First-principles data

With hybrid DFT (HSE06), we obtain for N on O's site next to Na on Mg's site in MgO (Fm-3m) (charge +3, spin 1/2, about C1 symmetry, nucleus: N with 2 O at 1.36 to 1.37 Å, 3 Mg at 1.96 to 2.35 Å and 1 Na at 2.31 Å, part of the defect and with the most spin) a net p spin on the atom (in its PAW sphere) of 0.426 electrons. Calculations on a Ga_Si-Si_C pair in 4H-SiC (4H polytype, charge 0, spin 1/2, on the hexagonal site of Si and the quasi-cubic site of C, about Cs symmetry, nucleus: Si with 3 Si at 2.15 to 2.16 Å and 1 Ga at 2.29 Å, part of the defect and with the most spin) with r²SCAN on HSE06 geometries yield a net spin on the atom (in its Voronoi cell) of 0.340 electrons. Calculations on an O atom (bonded to 4 In; 3.86 Å from the defect) at two interstitial H from a split H2 (charge 0; as one H on metal and a hydroxyl; the metals nearest to either H are In at 1.8 Å, Zn at 2.3 Å, In at 2.6 Å, In at 2.8 Å and In at 3.2 Å) in amorphous In-Zn oxide (In:Zn = 5:1) with DFT (r2SCAN) (remark: not checked against measurements; a learned potential made the glass; with the core hole its sign may differ) yield an initial-state O 1s binding-energy shift (relative to its element's mean in the defect-free film) of -0.08 eV and an initial-state O 1s binding-energy shift (relative to the same atom without the defect) of 0.01 eV. With optB88-vdW on rev-vdW-DF2 geometries, we obtain for an ordered monolayer of the silanetriol C11H27NO3Si (O-H* + R-Si(OH)3 → O-Si(OH)2R* + H2O, R = 11-aminoundecyl) on (0001)-oriented β-Si3N4 functionalized with OH (6.0 nm⁻²) and NH (6.0 nm⁻²) (remark: not checked against measurements; the silanes aren't cross-linked; the uncoated surface has a lower, rebuilt form; a small difference, which magnifies errors) a reaction energy per added molecule (on going from 2.00 to 4.00 per nm², negative if favourable) of -1.6 eV. With r²SCAN+rVV10//rev-vdW-DF2, we obtain for the surface reaction Al(CH3)F_ads → AlF_ads + CH3_ads over Pt(111) (remark: this method puts whole depositions too far uphill; a bond is so stretched that an adsorbate may be little more than its pieces) a reaction energy (each species adsorbed separately) of -0.36 eV. Calculations on an O atom (neighbours Ga at 1.85 Å (which has 4 O), In at 2.19 Å (6 O), In at 2.43 Å (5 O), In at 2.50 Å (6 O); 2.85 Å from the defect) at interstitial H (charge -1; as H on metal; nearest metals In at 1.7 Å, In at 3.0 Å, Ga at 3.1 Å, Ga at 3.3 Å and Ga at 3.6 Å) in In-Ga-Zn oxide (amorphous, 2:3:1 metal atomic ratio) with DFT (r2SCAN) (remark: not checked against measurements; a learned potential made the glass; usually not the lowest form at this charge; without the cell's charged background, about 0.2 eV higher per unit of positive charge; with the core hole its sign may differ) yield an initial-state O 1s binding-energy shift (relative to its element's mean in the defect-free film) of -0.06 eV and an initial-state O 1s binding-energy shift (relative to the same atom without the defect) of -0.36 eV. Calculations on gaseous SbMe3 (name: trimethylantimony) with binary-encounter-Bethe (BEB) theory on G0W0 levels//ωB97X-D3(BJ) (remark: not checked against measurements) yield a total electron-impact ionization cross section at 10 eV of 0.401 Å², a total electron-impact ionization cross section at 12 eV of 1.30 Å², a total electron-impact ionization cross section at 15 eV of 3.03 Å², a total electron-impact ionization cross section at 20 eV of 6.71 Å², a total electron-impact ionization cross section at 30 eV of 11.5 Å² and a total electron-impact ionization cross section at 50 eV of 14.7 Å². Calculations on a vacancy of Si next to interstitial H in α-quartz SiO2 (P3221) (net spin 2 μB at charge +1 and 1 μB at charge 0) with DFT (r2SCAN) (remark: one vibration describes it poorly; such values missed their lab check) yield an effective phonon energy (charge +1, along the +1/0 configuration coordinate) of 52 meV, a Huang Rhys factor (charge 0, from the geometry of charge +1) of 65, an effective phonon energy (charge 0, along the +1/0 configuration coordinate) of 60 meV and an emission width at 0 K (electron capture at charge +1) of 0.51 eV. Calculations on the reaction Ge-O + NH3 → Ge-NH2 + H-O of one molecule with one Ge-O bond in amorphous GeO2 (at one 1.77 Å bond picked as typical, with the attacked Ge bonded to 4 O, and the leaving O to 2 Ge at an angle of 113° to the bond) with PBE0-D3(BJ) on r²SCAN+rVV10 geometries (remark: a learned potential made the glass) yield a calculated gap of the cell at Γ (before the molecule comes) of 5.71 eV and a calculated gap of the cell at Γ (with the molecule beside it, before it reacts) of 5.24 eV. Calculations on the reaction HCOOH* → HCO* + OH* on Ru(0001) precovered with 9.8 O per nm² (1.02 nm² cell) with rev-vdW-DF2 (remark: this method missed its lab check on clean surfaces' barriers; the barrier may be too high, as the path starts above the reactants' lowest state; the layer rearranges into a higher form than its reference, and a lower one may exist) yield an activation barrier from the adsorbed reactant of 0.86 eV, a reverse activation barrier from the separately adsorbed products of 0.35 eV and an energy of the transition state less that on the clean surface, both relative to the gas of 0.52 eV. Calculations on an N dangling-bond site backed by two Si with H added, close to the Si3N4/polar-GaN interfaces (3.3 Å from the Ga-face GaN (0001) interface (interface 1) into the amorphous Si3N4) with HISS (remark: one site in one model; the defect moves or rebonds away from this site; a lower structure may be missing; not checked against measurements) yield a passivation reaction energy (negative if exothermic) exchanging atoms with H2 molecules (Fermi level at mid-gap of GaN) of -1.62 eV. With hybrid DFT (HSE06), we obtain for an Al_Ga-B_Ga pair in wurtzite GaN (charge +1, spin 1/2, about Cs symmetry, nucleus: B with 3 N at 1.53 Å, part of the defect, 2.77 Å from the atom with the most spin) (remark: in a test radical the isotropic part was over 25% off the all-electron value) a principal ¹¹B hyperfine value (smallest in size) of -0.62 MHz, a principal ¹¹B hyperfine value (middle in size) of -0.68 MHz, a principal ¹¹B hyperfine value (largest in size) of 1.38 MHz and a core-polarization part of the isotropic ¹¹B hyperfine coupling of 0.86 MHz. Calculations on the band of the bend of OH bonded to two Hf (the 2nd highest in wavenumber of 4 such; one mode per cell) at the reacting site after the step O-H* + O-Hf(OH)3* → (O)2Hf(OH)2* + H2O (earlier: HfCl4 binds at O-H and loses Cl as HCl, then H2O replaces the grafted group's Cl with OH, releasing HCl (three times)) on HfO2(-111) (monoclinic, hydroxylated, terminal OH 2.3/nm², bridging OH 2.3/nm²) (cell covering 1.3 square nanometres) with rev-vdW-DF2 (remark: such values missed their lab check in r2SCAN+rVV10; the product may have lower forms) yield a harmonic wavenumber of 932 cm-1. Calculations on a Ga atom (neighbours O at 1.78, 1.86, 1.89 and 1.95 Å; nearest metal Zn at 3.11 Å; 4.55 Å from the defect) at an O vacancy (charge +1; the missing O was bonded to 3 Ga; nearest metals Ga at 1.5 Å, Ga at 1.7 Å, Ga at 3.0 Å, Ga at 3.2 Å and Ga at 3.6 Å) in amorphous oxide of Ga and Zn in the atomic ratio 5:1 with LAK on r²SCAN geometries (remark: a learned potential made the glass; this form is never the stable one in HSE06) yield a net s spin on the atom (in its PAW sphere) of 0.001 electrons, a net p spin on the atom (in its PAW sphere) of 0.002 electrons and a net d spin on the atom (in its PAW sphere) of 0.001 electrons. Calculations on a surface Al atom (bonded to 5 O, and to N of the adsorbate; 0.9 Å below the adsorbate-free surface's top heavy atom) beside reacted SiMe3(NMe2) (split into C4H12NSi (on Al and O) and CH3 (on Al)) on bare a-Al2O3 surface (coverage 0.90 × 10¹⁴ cm⁻²) with HSE06 ΔSCF on r²SCAN+rVV10 geometries (remark: its lab check passed, but had no case like this; one small patch, and a learned potential made the glass; other products may be lower) yield a core-level Al 2p3/2 binding-energy shift (relative to the substrate's own line) of 0.22 eV. Calculations on an O atom (bonded to 2 Si at 1.58 to 1.68 Å with an angle of 159°; 2.6 Å from the defect's centre; 0.6 Å into the amorphous SiO2 from the interface) at a regular Si-Si bond with added F (charge +1; 0.2 Å into the amorphous SiO2 from the interface) in a stack of SiO2/Si(001) with HSE06 ΔSCF (remark: atoms' shifts narrowly missed their lab check; one small model of the interface) yield a core-level O 1s binding-energy shift (relative to the same atom without the defect) of 1.39 eV. With hybrid DFT (HSE06), we obtain for a Sc_Al-Vac_N pair in wurtzite AlN (charge +2, spin 1/2, about Cs symmetry, nucleus: N with 4 Al at 1.82 to 1.91 Å, 4.71 Å from the atom with the most spin, mean of 2 alike) an isotropic ¹⁴N hyperfine coupling a of 3.89 MHz, an axial ¹⁴N hyperfine coupling b (A∥ = a + 2b) of 1.30 MHz, a quadrupole coupling eQVzz/h of ¹⁴N of 0.29 MHz, a field-gradient asymmetry η of 0.77, a net spin on the atom (in its Voronoi cell) of 0.024 electrons and a net s spin on the atom (in its PAW sphere) of 0.002 electrons. Calculations on the reaction CHCHCHCHCH* → CHCHCCHCH* + H* on Rh(100) with harmonic transition-state theory on rev-vdW-DF2 (remark: this method missed its lab check on barriers) yield a log10 of the forward rate constant in s⁻¹ (200 °C) of 12.4, a log10 of the forward rate constant in s⁻¹ (300 °C) of 12.6, a log10 of the forward rate constant in s⁻¹ (400 °C) of 12.7 and a log10 of the backward rate constant in s⁻¹ (300 °C, per site at unit coverages) of 7.8. With hybrid DFT (HSE06), we obtain for Mo_In in c-In2O3 (charge +2, spin 1/2, on the In site with 6 O at a mean 2.19 Å, about C2 symmetry, nucleus: In with 6 O at 2.10 to 2.30 Å, 3.87 Å from the atom with the most spin, mean of 2 alike) (remark: the isotropic part lacks core polarization) an isotropic ¹¹⁵In hyperfine coupling a of 20.0 MHz and an axial ¹¹⁵In hyperfine coupling b (A∥ = a + 2b) of 0.82 MHz. Calculations on the reaction Al(C2H5)2(EtCp)* → Al(C2H5)(EtCp)* + C2H5* on Al-terminated Ni2Al3(10-11) with r²SCAN+rVV10//rev-vdW-DF2 (remark: the same calculation in rev-vdW-DF2 missed its lab check) yield an energy of the transition state relative to the gas-phase reactant of -1.41 eV. Calculations on H_i near the interface of In0.5Ga0.5As grown pseudomorphically on InP(001) (distance 3.1 Å into In0.5Ga0.5As from interface 1, bonding: 1 As at q = +1, 1 Ga at q = -1) with HISS (remark: one site in one model; a metastable level in HSE06; the same calculation in HSE06 missed its lab check) yield a transition level above valence band of In0.5Ga0.5As (0/-1) of 0.62 eV. Calculations on Au_Hf in ordered Hf0.5Zr0.5O2 (Pc) (M_tot = 0 μ_B at q = -3, M_tot = 1 μ_B at q = -4) with HISS (remark: it has rearranged away from the named sites; one charge is never the lowest (negative U); the carrier changes its orbital on the way; from an extrapolated curve; such barriers missed their lab check, and real ones can be far lower) yield a classical capture barrier from the configuration-coordinate curves (electron capture at charge -3) of 0.27 eV and a Marcus capture barrier (electron capture at charge -3) of 0.22 eV. Calculations on B_Si in zircon (ZrSiO4) with DD-RSH-CAM yield a distance from the B atom to its nearest neighbour, O (charge -1) of 1.50 Å and a displacement of the B atom from the lattice site (charge -1) of 0.01 Å. Calculations on Zr–N bond cleavage in ZrF3-NH2 (a cluster model of an oxidized zirconium nitride surface) by OH⁻ in aqueous solution (3 extra explicit H2O, [etchant] = 1 M, hydrolysis pathway) with r²SCAN-D4/SMD//B3LYP-D4 (remark: this method missed its lab check; the metal has fewer neighbors than in many solids, so may react far more easily than its film; the metal may hold too few waters; ωB97M-V's barriers on metals are below measured ones) yield a Gibbs energy barrier at 25 °C (largest rise from the reactants or any minimum reached first) of 43.0 kJ/mol and a log10 of the Eyring rate per bond in s⁻¹ (25 °C, 1 mol/L of etchant) of 5.3.